{"compound": "In3AlAs4", "space_group": "P-43m", "system": "electrons", "method": "HSE06 + SOC", "Seebeck coefficient at 300 K (doping 1e+18 per cm³) [μV/K]": -154, "Seebeck coefficient at 300 K (doping 1e+19 per cm³) [μV/K]": -47}
{"compound": "AlF3", "space_group": "Im-3", "system": "electron transport", "method": "HSE06 + SOC", "Seebeck coefficient at 300 K (doping 1e+18 per cm³) [μV/K]": -417, "Seebeck coefficient at 300 K (doping 1e+19 per cm³) [μV/K]": -225, "Seebeck coefficient at 300 K (doping 1e+20 per cm³) [μV/K]": -74}
{"compound": "Sr2MgP2", "space_group": "Cmc21", "system": "holes", "method": "r2SCAN + SOC", "Seebeck coefficient at 300 K (doping 1e+18 per cm³) [μV/K]": 491, "Seebeck coefficient at 300 K (doping 1e+19 per cm³) [μV/K]": 297, "Seebeck coefficient at 300 K (doping 1e+20 per cm³) [μV/K]": 137, "Seebeck coefficient at 300 K (doping 1e+21 per cm³) [μV/K]": 64}
{"compound": "YOF", "space_group": "P21/c", "system": "positive charge carriers (holes)", "method": "HSE06 + SOC", "Seebeck coefficient at 300 K (doping 1e+18 per cm³) [μV/K]": 771, "Seebeck coefficient at 300 K (doping 1e+19 per cm³) [μV/K]": 573, "Seebeck coefficient at 300 K (doping 1e+20 per cm³) [μV/K]": 375, "Seebeck coefficient at 300 K (doping 1e+21 per cm³) [μV/K]": 182}
{"compound": "vysotskite (PdS)", "system": "positive charge carriers (holes)", "method": "r2SCAN + SOC", "remark": "The undoped crystal's own electrons and holes change the coefficient by 10 μV/K or more up to 10¹⁹ per cm³ at 300 K, up to 10²⁰ at 600 K and up to 10²¹ at 900 K, and the second set's often at heavier doping and lower temperature too. Those values, of which some even have their sign reversed, hang on the gap, and on giving electrons and holes the same relaxation time. r2SCAN usually makes a gap too narrow. HSE06 gives these bands a gap of 0.87 eV", "Seebeck coefficient at 300 K (doping 1e+18 per cm³) [μV/K]": -39, "Seebeck coefficient at 300 K (doping 1e+19 per cm³) [μV/K]": 417, "Seebeck coefficient at 300 K (doping 1e+20 per cm³) [μV/K]": 304, "Seebeck coefficient at 300 K (doping 1e+21 per cm³) [μV/K]": 133}
{"compound": "Ta4Li2O11", "space_group": "R-3c", "system": "positive charge carriers (holes)", "method": "r2SCAN + SOC", "Seebeck coefficient at 300 K (doping 1e+18 per cm³) [μV/K]": 594, "Seebeck coefficient at 300 K (doping 1e+19 per cm³) [μV/K]": 398, "Seebeck coefficient at 300 K (doping 1e+20 per cm³) [μV/K]": 221, "Seebeck coefficient at 300 K (doping 1e+21 per cm³) [μV/K]": 102}
{"compound": "Al4Zr2C5", "space_group": "R-3m", "system": "positive charge carriers (holes)", "method": "HSE06 + SOC", "Seebeck coefficient at 300 K (doping 1e+18 per cm³) [μV/K]": -10, "Seebeck coefficient at 300 K (doping 1e+19 per cm³) [μV/K]": -10, "Seebeck coefficient at 300 K (doping 1e+20 per cm³) [μV/K]": -11, "Seebeck coefficient at 300 K (doping 1e+21 per cm³) [μV/K]": -11}
{"compound": "CaSr5Se6", "space_group": "C2/m", "system": "electron transport", "method": "HSE06 + SOC", "Seebeck coefficient at 300 K (doping 1e+18 per cm³) [μV/K]": -485, "Seebeck coefficient at 300 K (doping 1e+19 per cm³) [μV/K]": -290, "Seebeck coefficient at 300 K (doping 1e+20 per cm³) [μV/K]": -118, "Seebeck coefficient at 300 K (doping 1e+21 per cm³) [μV/K]": -27}
{"compound": "HgCd3S4", "space_group": "P-43m", "system": "holes", "method": "r2SCAN + SOC", "remark": "The undoped crystal's own electrons and holes change the coefficient by 10 μV/K or more up to 10¹⁸ per cm³ at 900 K, and the second set's often at heavier doping and lower temperature too. Those values hang on the gap, and on giving electrons and holes the same relaxation time. r2SCAN usually makes a gap too narrow. HSE06 gives these bands a gap of 1.65 eV", "Seebeck coefficient at 300 K (doping 1e+18 per cm³) [μV/K]": 597, "Seebeck coefficient at 300 K (doping 1e+19 per cm³) [μV/K]": 399, "Seebeck coefficient at 300 K (doping 1e+20 per cm³) [μV/K]": 208, "Seebeck coefficient at 300 K (doping 1e+21 per cm³) [μV/K]": 64}
{"compound": "BaBe2Si2O7", "space_group": "Pmn21", "system": "electrons", "method": "HSE06 + SOC", "Seebeck coefficient at 300 K (doping 1e+18 per cm³) [μV/K]": -389, "Seebeck coefficient at 300 K (doping 1e+19 per cm³) [μV/K]": -199, "Seebeck coefficient at 300 K (doping 1e+20 per cm³) [μV/K]": -61}
{"compound": "Sn2Zn2As3N", "space_group": "C2", "system": "electron transport", "method": "r2SCAN + SOC", "remark": "The undoped crystal's own electrons and holes change the coefficient by 10 μV/K or more up to 10¹⁸ per cm³ at 300 K, up to 10¹⁹ at 600 K and up to 10¹⁹ at 900 K, and the second set's often at heavier doping and lower temperature too. Those values hang on the gap, and on giving electrons and holes the same relaxation time. r2SCAN usually makes a gap too narrow. HSE06 gives these bands a gap of 0.27 eV", "Seebeck coefficient at 300 K (doping 1e+18 per cm³) [μV/K]": -79, "Seebeck coefficient at 300 K (doping 1e+19 per cm³) [μV/K]": -44}
{"compound": "ZnBa2N2", "space_group": "I4/mmm", "system": "electron transport", "method": "HSE06 + SOC", "Seebeck coefficient at 300 K (doping 1e+18 per cm³) [μV/K]": -518, "Seebeck coefficient at 300 K (doping 1e+19 per cm³) [μV/K]": -321, "Seebeck coefficient at 300 K (doping 1e+20 per cm³) [μV/K]": -140, "Seebeck coefficient at 300 K (doping 1e+21 per cm³) [μV/K]": -36}
{"compound": "γ-Y2Si2O7", "space_group": "P21/c", "system": "holes", "method": "r2SCAN + SOC", "Seebeck coefficient at 300 K (doping 1e+18 per cm³) [μV/K]": 660, "Seebeck coefficient at 300 K (doping 1e+19 per cm³) [μV/K]": 463, "Seebeck coefficient at 300 K (doping 1e+20 per cm³) [μV/K]": 274, "Seebeck coefficient at 300 K (doping 1e+21 per cm³) [μV/K]": 125}
{"compound": "ZnGe2F6", "space_group": "C2/c", "system": "electrons", "method": "r2SCAN + SOC", "Seebeck coefficient at 300 K (doping 1e+18 per cm³) [μV/K]": -717, "Seebeck coefficient at 300 K (doping 1e+19 per cm³) [μV/K]": -519, "Seebeck coefficient at 300 K (doping 1e+20 per cm³) [μV/K]": -326, "Seebeck coefficient at 300 K (doping 1e+21 per cm³) [μV/K]": -148}
{"compound": "TiGeTe4", "space_group": "Cmc21", "system": "holes", "method": "HSE06 + SOC", "Seebeck coefficient at 300 K (doping 1e+18 per cm³) [μV/K]": 402, "Seebeck coefficient at 300 K (doping 1e+19 per cm³) [μV/K]": 212, "Seebeck coefficient at 300 K (doping 1e+20 per cm³) [μV/K]": 97, "Seebeck coefficient at 300 K (doping 1e+21 per cm³) [μV/K]": 33}
{"compound": "La3AlS6", "space_group": "Cmc21", "system": "electrons", "method": "HSE06 + SOC", "Seebeck coefficient at 300 K (doping 1e+18 per cm³) [μV/K]": -522, "Seebeck coefficient at 300 K (doping 1e+19 per cm³) [μV/K]": -326, "Seebeck coefficient at 300 K (doping 1e+20 per cm³) [μV/K]": -143, "Seebeck coefficient at 300 K (doping 1e+21 per cm³) [μV/K]": -39}